Relaxed structures from a DFT study of interstitial Si near the interface of HfO2/SiO2 on Si(001)

They can include metastable forms and reference structures, such as a clean host or a free molecule. Learned potentials proposed many of the starting structures, and made any amorphous part.

A periodic cell (H8Hf66O260Si245), relaxed in HSE06:
579
Lattice="10.8885 10.8885 0 -10.8885 10.8885 0 1.0762 -0.3654 37.9438" pbc="T T T"
O 2.856 13.595 0.149
O -2.561 8.092 0.23
O -8.027 13.599 0.156
O -2.566 18.976 0.202
Si -1.417 9.242 0.285
Si -6.853 14.726 0.288
Si 4.028 14.724 0.292
Si -1.43 20.136 0.257
Si 1.602 1.714 0.424
Si 2.018 7.036 0.352
Si -6.78 9.367 0.424
Si 4.113 9.377 0.424
Si 1.596 12.595 0.403
Si 2.001 17.925 0.377
Si -3.681 6.955 0.517
Si -3.688 17.84 0.485
Si -1.712 3.551 0.618
Si -3.381 12.668 0.584
Si 7.501 12.661 0.567
Si -1.709 14.444 0.613
Si 0.257 8.12 1.545
Si 0.243 19.025 1.543
Si -8.054 10.924 1.617
Si 2.831 10.927 1.615
Si 3.027 5.447 1.71
Si 5.639 8.174 1.741
Si -2.404 10.887 1.719
Si 8.481 10.885 1.709
Si -5.214 13.655 1.662
Si 5.673 13.651 1.656
Si 3.023 16.333 1.718
Si -2.572 5.362 1.809
Si -5.253 8.178 1.752
Si 0.106 13.629 1.843
Si -2.577 16.257 1.792
Si 0.103 2.746 1.855
Si -1.092 6.772 2.995
Si -9.358 9.518 2.992
Si 1.536 9.514 2.993
Si -3.852 9.555 3.048
Si 7.037 9.552 3.041
Si -6.613 12.25 2.974
Si 4.273 12.249 2.973
Si -1.1 17.665 2.986
Si 1.563 4.144 3.062
Si -6.546 6.783 3.123
Si 4.344 6.784 3.119
Si 1.56 15.025 3.061
Si -1.103 1.272 3.185
Si -3.963 4.086 3.157
Si -1.099 12.165 3.187
Si -3.959 14.982 3.154
Si -2.536 2.688 4.43
Si 0.22 5.47 4.438
Si -2.477 8.146 4.362
Si -7.975 8.175 4.377
Si 2.918 8.174 4.379
Si -5.254 10.901 4.379
Si 5.633 10.898 4.375
Si -7.956 13.612 4.368
Si -2.535 13.581 4.428
Si 2.931 13.611 4.37
Si 0.214 16.359 4.429
Si -2.479 19.034 4.361
Si -5.243 5.45 4.529
Si -10.628 10.819 4.487
Si 0.261 10.817 4.486
Si -5.242 16.34 4.528
Si -6.599 9.527 5.75
Si -1.151 4.071 5.763
Si 4.257 4.064 5.792
Si -3.826 6.818 5.792
Si 1.575 6.828 5.772
Si -1.147 9.479 5.785
Si 4.292 9.526 5.752
Si -9.277 12.243 5.775
Si -3.902 12.236 5.771
Si 1.61 12.242 5.776
Si 6.986 12.232 5.77
Si -1.152 14.963 5.762
Si 4.254 14.954 5.793
Si -3.826 17.706 5.793
Si 1.571 17.716 5.766
Si -1.146 20.366 5.783
Si 0.221 2.71 7.119
Si 2.918 5.454 7.125
Si -5.221 8.177 7.123
Si 5.669 8.174 7.125
Si -7.93 10.89 7.147
Si -2.521 10.87 7.101
Si 2.957 10.89 7.148
Si 8.371 10.866 7.098
Si -5.247 13.6 7.129
Si 0.217 13.6 7.119
Si 5.643 13.603 7.125
Si 2.913 16.346 7.122
Si -2.49 5.432 7.15
Si 0.212 8.141 7.154
Si -2.491 16.319 7.152
Si 0.214 19.029 7.152
Si -1.163 1.34 8.457
Si -3.881 4.066 8.482
Si 1.569 4.095 8.476
Si -6.588 6.796 8.473
Si -1.139 6.789 8.523
Si 4.304 6.792 8.476
Si -9.307 9.511 8.482
Si -3.856 9.532 8.489
Si 1.577 9.513 8.483
Si 7.037 9.529 8.486
Si -1.168 12.233 8.461
Si -6.569 12.25 8.514
Si 4.319 12.255 8.507
Si -3.882 14.951 8.484
Si 1.564 14.989 8.474
Si -1.136 17.677 8.521
Si 2.958 2.765 9.83
Si -5.234 5.433 9.84
Si 5.656 5.427 9.845
Si -7.927 8.166 9.846
Si 2.962 8.166 9.839
Si 0.175 10.852 9.812
Si 5.704 10.902 9.845
Si 11.07 10.85 9.811
Si -2.535 13.577 9.843
Si 8.359 13.576 9.832
Si 2.957 13.661 9.819
Si 0.218 5.422 9.867
Si -2.515 8.163 9.862
Si 8.38 8.161 9.86
Si -5.188 10.896 9.86
Si 0.215 16.313 9.873
Si 1.568 1.357 11.066
Si 1.565 12.256 11.053
Si -1.187 4.056 11.174
Si -3.895 6.802 11.198
Si 1.596 6.802 11.192
Si 7.002 6.798 11.194
Si -6.526 9.519 11.19
Si -1.173 9.521 11.249
Si 4.365 9.528 11.169
Si 9.722 9.522 11.244
Si -1.199 14.955 11.182
Si 4.321 14.985 11.247
Si 1.593 17.694 11.201
Si 4.327 4.086 11.256
Si -3.854 12.228 11.28
Si 7.038 12.232 11.264
Si 0.181 2.63 12.43
Si -7.914 10.955 12.4
Si 2.978 10.967 12.375
Si 0.176 13.523 12.419
Si -2.539 5.439 12.533
Si 2.975 5.503 12.582
Si -5.197 8.163 12.62
Si 0.236 8.154 12.553
Si 5.702 8.177 12.588
Si 5.686 13.611 12.624
Si -2.546 16.333 12.558
Si 2.972 16.392 12.59
Si 0.23 19.044 12.564
Si -2.547 10.828 12.688
Si 8.351 10.839 12.669
Si -5.204 13.602 12.651
Si 1.555 4.018 13.689
Si -9.216 9.584 13.741
Si 1.686 9.59 13.714
Si 1.535 14.917 13.684
Si -1.137 6.775 13.884
Si -6.597 12.183 13.926
Si -1.096 12.191 13.92
Si 4.289 12.206 13.896
Si 9.784 12.192 13.93
Si -1.152 17.687 13.908
Si -6.632 6.913 14.035
Si 4.273 6.926 13.993
Si -3.871 14.999 14.017
Si 7.022 15.001 13.986
Si -3.865 9.45 14.143
Si 7.03 9.466 14.107
Si 0.06 5.143 15.038
Si 2.627 13.399 15.046
Si 0.05 16.052 15.046
Si 2.632 2.499 15.069
Si 0.581 11.051 15.139
Si 0.565 0.165 15.16
Si -2.176 2.96 15.177
Si -7.6 8.767 15.219
Si 3.344 8.798 15.157
Si -5.771 10.38 15.222
Si 5.143 10.414 15.174
Si -2.159 13.838 15.181
Si -5.028 5.747 15.281
Si 5.854 5.78 15.274
Si -2.618 7.785 15.425
Si 8.251 7.837 15.438
O 1.564 1.38 15.581
O -1.036 4.053 15.643
O 1.579 12.263 15.574
O -1.039 14.954 15.648
O 7.071 6.759 15.744
O -3.816 6.734 15.756
H 0.86 5.767 16.114
H 0.839 16.673 16.131
O 3.028 3.292 16.428
O 3.029 14.212 16.392
O 0.366 10.221 16.543
O -2.705 13.081 16.524
O 8.112 13.136 16.518
H -5.49 10.809 16.622
H 5.41 10.825 16.582
O 0.342 21.144 16.575
O 5.056 5.458 16.658
O 2.63 8.735 16.658
O 5.114 16.241 16.673
O 2.517 19.553 16.695
O -1.876 7.979 16.894
O -1.964 19.006 16.915
Si 1.374 9.353 17.487
Si 1.31 20.257 17.549
O -4.356 14.593 17.792
O -0.732 5.777 17.935
Si 2.577 14.268 17.941
Si 2.639 3.343 17.993
Si 7.843 13.614 18.038
Si -3.04 13.682 17.99
O 6.521 14.539 18.015
O -0.855 16.835 17.959
Si 5.328 4.74 18.071
Si -0.934 7.377 18.068
O 0.504 8.117 18.065
O 1.069 14.89 18.089
Si 5.293 15.581 18.124
O 1.12 3.918 18.216
Si -1.102 18.425 18.175
O 0.346 19.144 18.212
O -1.632 3.383 18.542
O 2.65 12.777 18.539
O -1.656 14.392 18.488
O 3.886 4.197 18.605
O -8.166 12.761 18.628
O 3.822 15.083 18.617
Si -0.39 15.426 18.628
Si -0.36 4.399 18.712
O 1.939 10.24 18.72
O -8.903 10.253 18.724
O 7.384 12.374 18.944
O -3.559 12.557 19
O 5.943 5.713 19.209
O -5.085 5.731 19.259
Si 2.083 11.645 19.523
O -1.552 7.584 19.567
Si -8.822 11.636 19.573
O -1.89 18.685 19.593
O 0.547 1.242 19.903
O -4.267 10.168 19.888
O 0.608 12.167 19.956
O 6.566 10.108 20.057
Si -3.4 11.506 20.205
O -0.213 15.69 20.198
O -0.264 4.687 20.313
O -1.79 11.244 20.254
Si 7.477 11.446 20.252
O 9.076 11.163 20.407
Si -4.565 5.402 20.755
O 3 11.486 20.842
Si -4.608 16.267 20.76
O -3.179 4.581 20.888
O -8.002 11.5 20.943
Si -0.545 1.02 21.046
Si -0.854 7.364 21.017
Si -0.585 11.982 20.992
O 2.489 5.504 21.081
O -3.213 15.519 21.082
Si -1.716 18.946 21.192
O 5.004 4.521 21.291
Hf -4.996 9.04 21.316
O -4.488 6.897 21.419
O 6.339 6.827 21.49
O 4.033 8.25 21.54
Hf 5.92 8.928 21.477
O 5.294 15.254 21.483
Si 1.079 6.163 21.579
O 7.044 12.126 21.641
O -0.516 19.867 21.551
O -3.822 12.06 21.651
O -0.736 8.753 21.805
O -0.92 13.369 21.827
Hf -1.279 15.424 21.768
O 3.182 16.691 21.759
O -0.907 2.419 21.866
Hf -1.506 4.368 21.879
Si 3.562 4.603 21.945
O -6.752 8.293 22.038
O -1.601 17.516 22.02
O -1.802 6.494 22.066
O 7.866 8.639 22.061
O 2.897 14.061 22.17
Si 3.894 15.318 22.234
O 1.533 18.655 22.177
O 2.877 3.188 22.281
O 1.615 7.571 22.337
O -0.135 11.155 22.311
O 10.933 11.183 22.366
Si 2.976 18.129 22.453
O -3.561 9.055 22.557
O -5.863 10.563 22.603
Si 2.991 8.316 22.716
O 0.503 5.163 22.813
O 5.243 10.3 22.833
Hf 3.203 11.916 22.756
Hf -7.669 11.962 22.852
O 2.353 9.831 23.026
O 0.3 15.659 23.106
Hf 0.635 20.159 23.154
Hf 7.575 6.716 23.306
Hf -3.442 7.168 23.306
Hf 0.34 9.374 23.284
O -8.408 10.033 23.396
O 3.561 5.171 23.512
Hf -4.388 11.753 23.543
O 4.87 12.885 23.509
Hf 6.631 11.832 23.564
O 1.553 12.653 23.589
O 1.554 1.869 23.714
O -5.957 12.974 23.699
O -4.501 15.999 23.684
O -4.211 5.28 23.902
Hf -0.538 12.544 23.887
O 3.895 15.478 23.891
O -2.101 15.811 23.908
Hf -0.451 1.576 23.957
O -1.772 4.595 23.952
O 8.416 12.936 23.99
O -2.549 12.963 23.956
O 5.948 7.71 24.122
Hf 1.798 14.722 24.106
O 3.277 18.11 24.107
Hf 1.908 3.865 24.191
O -5.153 7.707 24.24
O 3.417 7.779 24.208
Hf -6.543 9.281 24.174
O 0.465 7.881 24.654
O -0.337 10.713 24.731
Hf -0.485 16.927 24.712
O 0.529 18.74 24.677
Hf -0.559 6.036 24.814
O -2.172 7.441 24.83
O 10.606 10.663 24.767
O -2.132 18.347 24.768
Hf 4.984 6.003 24.863
Hf 4.867 9.459 24.869
O -4.731 10.186 24.885
O 6.737 10.302 24.912
Hf -3.481 14.575 24.904
Hf 7.522 14.588 25.043
Hf 5.038 16.86 25.04
O 3.774 11.224 25.079
O -7.199 11.321 25.148
O 0.159 3.191 25.224
O 0.128 13.949 25.204
O 1.336 5.573 25.368
O 6.525 12.77 25.449
O 1.382 16.386 25.361
O -4.299 12.568 25.59
Hf 4.516 13.267 25.583
O -5.376 14.982 25.729
O 2.787 3.131 25.798
O 2.644 13.944 25.821
Hf 2.076 7.454 26.027
O -7.268 8.808 26.048
Hf -6.276 13.111 25.953
O 5.581 15.021 25.968
Hf 2.102 18.216 26.016
O 6.722 6.193 26.234
O 3.691 6.079 26.419
O -4.221 6.398 26.423
O 3.608 8.801 26.44
O -2.222 9.767 26.523
O 3.722 16.957 26.543
O -1.06 16.864 26.593
O -1.117 6.05 26.681
O 8.638 9.722 26.672
Hf -4.039 10.66 26.732
Hf 8.334 7.559 26.773
Hf -0.288 10.519 26.832
Hf 10.474 10.474 26.807
O -2.934 14.599 26.817
O 1.465 0.856 26.889
O -2.922 3.827 26.949
Hf -2.601 7.656 26.881
O 1.011 8.991 26.937
Hf -7.905 10.481 26.949
Hf 6.737 10.576 26.942
O 1.599 11.63 26.938
O 1.212 20.046 26.908
O -0.982 1.535 27.02
O -0.881 12.432 27.04
Hf 0.888 2.754 27.134
Hf 0.994 13.562 27.148
Hf 3.428 10.609 27.242
O -6.095 11.548 27.409
O 4.662 12.323 27.37
O 6.619 8.591 27.501
O -4.338 8.872 27.63
Hf -4.398 15.721 27.76
Hf -4.392 5.074 27.931
O -5.858 14.143 28.005
O 1.846 6.891 28.082
O 1.864 17.792 28.067
O -0.94 18.757 28.088
O -0.507 3.935 28.233
O -1.077 7.889 28.25
O -3.538 11.957 28.206
O -0.483 14.808 28.205
O 2.286 3.722 28.266
O 7.197 12.076 28.307
O 2.291 14.64 28.332
Hf 3.224 5.495 28.381
Hf -2.012 13.422 28.352
Hf 8.837 13.418 28.397
Hf 3.341 16.413 28.533
O -2.896 16.966 28.502
O -2.911 6.207 28.647
O 4.883 14.827 28.578
O 5.133 6.21 28.768
Hf -0.945 16.73 28.766
Hf -0.983 5.854 28.872
O -5.74 6.523 28.878
O -8.131 9.714 28.908
O 4.981 10.143 28.864
O 10.577 10.348 28.891
O -0.396 10.362 28.883
Hf 0.689 8.523 29.023
O 2.435 9.813 28.999
Hf 0.786 19.404 28.99
Hf 5.578 13.063 29.129
Hf 5.687 8.143 29.223
Hf -5.235 12.62 29.215
O 0.88 1.889 29.388
Hf -5.125 8.398 29.447
O 0.936 12.751 29.387
O -3.64 14.33 29.375
O 7.292 14.442 29.425
O -5.471 10.509 29.784
O -7.171 12.39 29.871
O 3.847 12.351 29.935
O 0.174 17.815 30.145
Hf 2.349 2.949 30.199
O 0.2 6.881 30.186
Hf 2.364 13.834 30.224
O 2.924 5.056 30.305
O 7.257 8.263 30.302
O -1.64 12.794 30.257
O 9.236 12.806 30.286
O -3.532 8.2 30.444
O 2.841 15.99 30.402
Hf 3.561 10.328 30.458
Hf -7.326 10.38 30.566
Hf -0.039 11.39 30.592
Hf 10.857 11.388 30.596
O -1.359 4.676 30.803
O 4.478 8.542 30.844
O -1.367 15.533 30.759
O -6.505 8.51 30.942
O 0.705 9.365 30.941
O 0.867 20.259 30.9
O -5.067 13.401 31.229
O 5.844 13.467 31.25
Hf -2.993 14.134 31.368
Hf 7.906 14.16 31.429
O 1.929 0.862 31.615
O 1.064 3.715 31.649
O 1.983 11.72 31.564
O 1.045 14.557 31.66
Si 7.651 8.446 31.854
Si -0.3 4.501 32.005
Si -3.19 8.412 32.001
Si -0.324 15.364 31.971
O 3.49 3.381 32.065
O -3.808 4.963 32.128
O 9.12 7.901 32.102
O 3.487 14.269 32.087
O -3.816 15.83 32.066
Hf 0.228 18.744 32.127
O 2.419 7.227 32.203
Hf 0.234 7.848 32.189
O 7.406 9.994 32.248
O -1.746 7.815 32.267
O -3.395 9.969 32.34
O 9.831 11.008 32.281
O -1.009 11.089 32.325
O 2.368 18.1 32.28
Hf 2.53 5.201 32.42
Si -6.074 13.485 32.51
Si 4.828 13.508 32.529
Hf 2.479 16.076 32.471
O 3.231 9.845 32.646
O -3.123 12.619 32.629
O 7.77 12.618 32.649
O 0.323 16.685 32.622
O 0.364 5.802 32.674
O 6.489 7.611 32.723
O -7.724 9.847 32.73
O -4.405 7.621 32.828
O 4.734 5.96 32.905
Hf 4.073 7.961 32.93
Si 8.356 11.148 32.913
Si -2.488 11.18 32.945
O -6.657 12.005 32.879
O 4.282 12.018 32.899
Hf -6.864 7.958 32.983
Si -8.171 11.374 33.013
Si 2.775 11.369 32.965
O 4.719 16.854 32.969
O -1.105 3.576 33.1
Si -4.524 5.964 33.138
Si 6.382 5.958 33.071
O -1.122 14.461 33.088
O -5.477 14.193 33.851
O 5.424 14.217 33.869
O 0.249 19.591 33.925
O 0.292 8.719 33.967
O 1.896 0.797 34.326
O 1.939 11.675 34.278
O 2.476 5.223 34.382
O 2.418 16.099 34.433
O 8.195 10.935 34.531
O -3.716 16.747 34.493
O -3.72 5.852 34.553
O -2.645 10.979 34.562
Si -0.911 14.317 34.743
Si -0.909 3.42 34.76
O 3.433 7.635 34.781
O 3.389 18.518 34.842
O 0.619 2.891 35.118
O 0.611 13.751 35.091
O -1.654 18.344 35.249
O 3.475 2.531 35.348
O -1.287 4.882 35.316
O -1.616 7.437 35.286
O -2.106 13.4 35.285
O 3.476 13.421 35.34
O 8.802 13.351 35.263
O -1.274 15.793 35.285
Si 2.471 6.463 35.413
Si -0.126 8.119 35.392
Si 1.953 12.823 35.435
Si -5.791 13.682 35.382
Si 5.098 13.684 35.389
Si -0.161 19.019 35.363
Si 1.947 1.954 35.469
Si -2.416 6.048 35.508
O -4.702 12.465 35.534
O 6.187 12.464 35.531
Si -2.423 16.941 35.472
Si 2.419 17.35 35.451
Si -3.092 12.142 35.583
Si 7.792 12.111 35.562
O 0.964 6.973 35.721
O 0.912 17.873 35.734
O -0.072 9.191 36.638
O -5.465 14.682 36.63
O 5.422 14.682 36.637
O -0.107 20.099 36.607
O 1.869 1.245 36.922
O 2.903 5.9 36.876
O 1.876 12.115 36.892
O 2.841 16.782 36.916
O -3.033 5.984 37.007
O -3.044 16.873 36.971
O -2.756 11.674 37.08
O 8.135 11.654 37.063
H -0.158 3.621 37.235
H -5.058 9.57 37.156
H 5.838 9.586 37.16
H -0.16 14.5 37.224
O -6.788 7.87 37.901
O 4.102 7.886 37.89
